With PBEsol, we obtain for a two-dimensional crystal of Zr3Se4Te2 a density of states within about 0.4 eV of the Fermi level of 0.200 states/eV per atom.

With sX-LDA, we obtain for ordered Rb0.5Na2.5As(010) (space group No. 71) (4.5-Å-thick slab) an electron affinity of 2.3 eV.

Calculations on Pt substituting for Pd in CaPd2Zn2 (space group P4/mbm) (1 in 12) with HSE12s yield a density of states within about 0.4 eV of the Fermi level of 0.289 states/eV per atom.

Calculations on a two-dimensional crystal of PbAt2 (space group No. 166) (2-layer slab) with HLE17 yield an electron affinity of 4.6 eV.

With PET-OMat-S (machine-learned potential), we obtain for GaCoRuZr(110) (space group No. 216) (10.8-Å-thick slab) a surface energy of 1.8 J/m2.

With LDA, we obtain for the neutral point defect Ni(Si) (next to 1 Ni, 3 Si and 3 Ti) in NiTiSi4 (space group No. 12) (36-atom host supercell) a density of states within about 0.4 eV of the Fermi level of 0.393 states/eV per atom.

With r2SCAN+rVV10, we obtain for Ga substituting for Sn in Al2SnO5 (space group Cmcm) (1 in 6) a calculated widest gap near the Fermi level of 3.847 eV and a calculated gap between filled and empty levels of 0.025 eV.

With WC, we obtain for the point defect P(N) in AlZr4N2 (space group No. 63) (25% P substitution) a density of states within about 0.4 eV of the Fermi level of 0.434 states/eV per atom.